Simulation summary

At the ωB97M-V/SMD//B3LYP-D4 level, aqueous Si-N scission of Si(NH2)F2-N(SiH3)2 (SiN cluster model) by 2 HF (microsolvated by 3 additional H2O, c(preassociated etchant) = 1 mol/L, associative path) (remark: this method missed its lab check; rough, as its top isn't a saddle; ωB97M-V's Si-N barriers are far below those from measured etch rates) shows a ΔG‡(25 °C, largest rise from reactants or any earlier minimum) of 39.3 kJ mol⁻¹ and a log10 of the per-bond transition state theory rate in s⁻¹ at 25 °C with 1 M preformed etchant complex of 5.9.
At the HSE level, a P–Ti defect pair (P_Si–Ti_Si) in 4H-carborundum (global-minimum configuration found for each charge state) (remark: not checked against measurements) shows a trace of the relaxation volume tensor for q = +1, E_F at the VBM of 2.4 Å3, a relaxation volume in charge state +1 with the Fermi level at the conduction band minimum of 2.8 Å3, a biaxial strain coefficient of the formation energy ((001) plane, tensile strain positive) in charge state +1, Fermi energy at the valence-band maximum of -144 meV/%, a strain derivative of the defect formation energy for uniaxial stress along [100] (tensile strain positive), charge state +1, E_F at the VBM, minimum over defect orientations of -77 meV/% and an upper limit over orientations of the formation energy vs. tensile strain slope, uniaxial stress along [100], charge +1, Fermi energy at the valence band edge of -44 meV/%.
At the r2SCAN molecular dynamics level, a recoiling Al atom in AlN (P63mc) (wurtzite structure, bonded to 4 N, 192-atom cell at 0 K, kicked about 3° off [0001], 3° from pointing at a bonded neighbour, on a line that passes 0.1 Å from the N atom 1.9 Å ahead) (remark: not checked against measurements; from the kinematics of one head-on collision with a free atom) shows a kinematic threshold energy E_th of incident H ions for any lasting lattice damage of 735 eV, a kinematic threshold energy E_th of incident He ions for any lasting lattice damage of 227 eV, a kinematic threshold energy E_th of incident B ions for any lasting lattice damage of 125 eV, a kinematic threshold energy E_th of incident F ions for any lasting lattice damage of 105 eV, a kinematic threshold energy E_th of incident Ar ions for any lasting lattice damage of 106 eV and a kinematic threshold energy E_th of incident As ions for any lasting lattice damage of 131 eV.
At the r2SCAN ΔSCF on r2SCAN+rVV10 geometries level, a Si atom (in Cl5Si2; bonded to 3 Cl and Si) of the adsorbed product of the step Ge-H* + Si2Cl6 → Ge-Si(SiCl3)Cl2* + HCl (SiCl3 = trichlorosilyl) on Ge(100)-(2×1):H with H–Ge–Ge–H dimers (θ = 0.78 nm⁻²) (remark: not checked against measurements; the product may have lower forms) shows a Si 2p3/2 CLS vs. the Si site with 3 Cl and one Si as bonded neighbors in gas-phase Si2Cl6 of -1.76 eV, a Si 2p3/2 chemical shift in the initial-state approximation, referenced to silicon bonded to 3 Cl and one Si in the free Si2Cl6 molecule of -0.35 eV and a core-hole screening contribution to the Si 2p3/2 binding energy shift with respect to Si bound to 3 Cl and another Si in gaseous Si2Cl6 of -1.41 eV.
According to r²SCAN, Ru (elemental ruthenium) (Fm-3m) (fully relaxed (110)[1-10] shear deformation) has a bond length d of the most stretched Ru–Ru pair at a shear strain of 0% of 2.676 angstrom, a bond length d of the most stretched Ru–Ru pair at a shear strain of 1.4% of 2.686 angstrom, a bond length d of the most stretched Ru–Ru pair at a shear strain of 3.5% of 2.700 angstrom, a bond length d of the most stretched Ru–Ru pair at a shear strain of 7% of 2.726 angstrom and a bond length d of the most stretched Ru–Ru pair at a shear strain of 10.5% of 2.753 angstrom.
At the r²SCAN level, solute Mg at the coherent Ir(111)/Ru(0001) heterointerface (areal solute density 1/0.77 nm⁻², commensurate 1:1 surface cells, θ = 0°, ε(Ru) = 0.5%, 0.5%) (remark: not checked against measurements; an idealized interface, with no sites tried inside the Ru; the conductor would break within itself first) shows a solute segregation energy to the free Ir fracture surface relative to a substitutional site in bulk Ir (negative if bound) of -0.71 eV.
According to r²SCAN, the recoil ejection of Zr from the surface of monoclinic ZrO2(-111), starting from the bare surface, with 2 Cl put in place of O at 3.0 per nm² (kick along the outward normal to Zr, 4 Zr-O and 2 Zr-Cl bonds to the surface, 2.35 Å below the highest atom, 1.33 nm² cell at 0 K) (remark: not checked against measurements; the free atom's calculated spin isn't the real one's) has an unrelaxed removal energy of neutral Zr (all atoms fixed) of 22.32 eV.
According to r²SCAN, a Ba–Ta defect pair (Ba_Hf–Ta_Hf) in monoclinic hafnium(IV) oxide (P21/c) (global-minimum configuration found for each charge state) (remark: the spin is unsure; the pair may not be bound; not checked against measurements) has a trace of the relaxation volume tensor for q = -3, E_F at the VBM of 23.2 Å3 and a relaxation volume in charge state -3 with the Fermi level at the conduction band minimum of 20.6 Å3.
According to PBEsol on rescaled r2SCAN geometries, brittle cleavage on a (100) plane containing an interstitial hydrogen layer in Ir (iridium) (Fm-3m) (H coverage of the plane 27.08 atoms nm⁻² or 2 per primitive 1×1 cell, no net cell charge, cleavage through a 1.92 Å interlayer gap) (remark: not checked against measurements; the guests by themselves already part the crystal) has a relaxed W_sep (total for the two surfaces) of 0.090 J m⁻².
According to RPBE//rev-vdW-DF2, the surface reaction PH3_ads → PH2_ads + H_ads on CoSi2(110), Co/Si termination (remark: not checked against measurements) has a ΔE of reaction with adsorbates at infinite separation of 0.04 eV.
At the transition-state theory on HSE06-D3(BJ)//r2SCAN+rVV10 with a CCSD(T) cluster correction level, the etch step (*O)(*Si)(*SiF)SiF + HF(g) → (*O)(*Si)SiF2 + *SiHF (HF breaking the Si-Si dimer bond; O inserted in one of its back bonds) on Si(100)-(2×1), with one F on each dimer atom (1.18 nm² cell) (remark: r2SCAN+rVV10 missed its lab check on barriers) shows a log10 of the rate constant in s⁻¹ for reaction from the adsorbed state at 25 °C of -18.1, a log10 of the rate constant in s⁻¹ for reaction from the adsorbed state at 250 °C of -5.1 and a log10 of the rate constant in s⁻¹ for reaction from the adsorbed state at 600 °C of 1.8.
At the r2SCAN+rVV10 level, the reaction Al* + 3 F* + 3 CH3COOH(g) → Al vacancy + Al(CH3COO)3(g) + 3 HF(g) at a top Al atom (originally bonded to 5 F) on α-AlF3(01-12) at its fivefold-coordinated site (1.92 nm² slab cell) (remark: this method missed its lab check on which materials etch) shows a net reaction energy per atom removed of 5.25 eV.
According to RPBE, diffusion of the interstitial B along the Σ5 (310)[001] symmetric tilt grain boundary in θ-CuAl2 (remark: not checked against measurements; some host atoms leave their sites in the lowest form) has a defect segregation energy, E_seg, from the CuAl2 bulk to the boundary (negative for attraction) of -0.27 eV.
According to r2SCAN+rVV10, Sn(NMe2)4 adsorbed on bare bixbyite In2O3(111) (non-dissociative adsorption, θ = 0.56 nm⁻²) (remark: not checked against measurements; a bond of the surface opens) has an adsorption energy, negative when adsorption is favourable of -3.16 eV.
According to GGA-PBEsol, the band of the Si-O stretch of OH bonded to Si (mixed with the bend of OH bonded to Si; motion of the slab's own bonds; the higher in wavenumber of 2 such; 2 modes per cell) at the reacting site after the step O-H* + SiMe3(OMe) → O-SiMe2(OMe)* + CH4 on α-cristobalite SiO2(101) surface with 4.9 single silanol groups per nm² (1.6 nm² per periodic cell) (remark: not checked against measurements; the product may have lower forms) has an infrared intensity per cell for polarization perpendicular to the surface of 7.6 km/mol.
According to optB88-vdW//rev-vdW-DF2, *CH3CH2OH → *CH3CHOH + *H on Mo(110) predosed with iodine to 5.3 atoms nm⁻² (slab cell with a surface area of 1.12 nm²) (remark: the same calculation in rev-vdW-DF2 missed its lab check on clean surfaces' barriers; the barrier may be too high, as the path starts above the reactants' lowest state) has a transition-state energy relative to the gas-phase reactant of 0.43 eV and a transition-state energy relative to that on the clean surface, both referenced to the gas phase of 0.66 eV.
According to r²SCAN, a Ga atom (bonded to 6 O; 3.87 Å from the defect) at interstitial H (charge -1; as H on metal; nearest metals Ga at 1.5 Å, In at 2.3 Å, Ga at 3.2 Å, In at 3.3 Å and Ga at 3.3 Å) in amorphous In-Ga oxide (In:Ga = 1:1) (remark: such values missed their lab check; a learned potential made the glass; usually not the lowest form at this charge) has a C_Q (e²qQ/h) of ⁷¹Ga of 6.1 MHz and an EFG tensor asymmetry of 0.65.
According to r²SCAN, hydrogen interstitial (H_i) in a-In-Al-Zn-O with In:Al:Zn = 3:1:2 (realization no. 6 of the 154-atom cell) (remark: a learned potential made the glass; not checked against measurements) has a mean O-site energy relative to the most stable form identified, over all O sites, +1 charge state of 0.60 eV and a standard deviation of the energy distribution over all O sites, +1 charge state of 0.36 eV.
According to r²SCAN, Os substituting for C (Os_C) in HfC (hafnium(IV) carbide) (Fm-3m) (Δμ_i ≤ 0 and vacancy E_f ≥ 0 as the only bounds on the rich limits, no limits from other compounds) (remark: not checked against measurements) has an Os impurity formation energy in the Hf-rich limit, referenced to bulk Os of 6.52 eV and an Os impurity formation energy in the C-rich limit, referenced to bulk Os of 7.97 eV.
According to r2SCAN+rVV10, a surface Ti atom (bonded to 5 O, and to O of the adsorbate; 2.6 Å below the adsorbate-free surface's top heavy atom) beside reacted MoO2Cl2 (turned into Cl2FMoO2 (with F from the slab, on F and Ti)) on fluorine-terminated anatase TiO2(101) (5.2 terminal F/nm², 5.2 bridging F/nm²) (θ = 0.86 nm⁻²) (remark: other products may be lower) has a shortest Ti–O bond of 1.94 angstrom, a longest Ti–O bond length of 1.98 angstrom and a titanium–oxygen bond distance to the adsorbate of 1.94 angstrom.
At the RPBE on rescaled r2SCAN geometries level, a free-standing (101) slab, 1.19 nm thick, of MoSi2 (moly disilicide) (I4/mmm) (conduction along [010] at 300 K, slab of 12 atomic layers cleaved to leave Si 0.99 Å above the underlying Mo plane on each face, ordered array of 7.4 Cl adatoms per nm² on the upper face) (remark: not checked against measurements; the adsorbed atoms are so close that they probably repel and overlap) shows a width-normalised ballistic conductance for a chemical potential shift of -0.2 eV of 5.76 G₀/nm, a width-normalised ballistic conductance for a chemical potential shift of -0.1 eV of 5.27 G₀/nm, a width-normalised ballistic conductance for a chemical potential shift of +0.1 eV of 3.88 G₀/nm and a width-normalised ballistic conductance for a chemical potential shift of +0.2 eV of 3.44 G₀/nm.
According to PBE0-D3(BJ)/SMD//B3LYP-D4, the aqueous oxidation of the Si-Ge bond of Si(OH)2F-GeH3 (a cluster model of SiGe) by H2O2 (3 further explicit waters, etchant at 1 mol/L, multistep oxidation) (remark: this method missed its lab check; in ωB97M-V/SMD it lies below a neighboring minimum, so is no barrier from that side) has a ΔG‡(TS1) vs. separated reactants (Si–O formation + H transfer, 25 °C) of 44.2 kJ mol⁻¹.
According to r2SCAN with a full core hole, a hydroxyl's O at interstitial H (charge +1) in amorphous In-Zn oxide (In:Zn = 1:2) (remark: such values missed their lab check; a learned potential made the glass; some sites aren't minima in HSE06; some sites include a lasting rearrangement of the glass) has a ⟨ΔE_centroid⟩ (O K-edge XAS, same atom with defect minus without, mean over the 9 sites bonded to 1 In and 2 Zn) of 0.95 eV and an averaged shift in the mean absorption energy of the O K edge relative to the same atom without the defect, 6 sites bonded to 3 Zn of 1.07 eV.
According to r²SCAN, W impurity at the Sigma 11 (332) symmetric tilt boundary about [1-10] in fcc Cu (substituted for Cu where the boundary is most open, one solute atom per 1.20 nm² of grain boundary) (remark: this method missed its lab check) has an E_seg relative to a substitutional site in bulk Cu (negative if bound) of -0.21 eV.